Simulation summary

| Formula | Space group | Functional | Formation energy per atom [eV atom⁻¹] |
|---|---|---|---|
| CaCdSn | P-62m, no. 189 | MACE-MPA-0 (machine-learned potential) | -0.51 |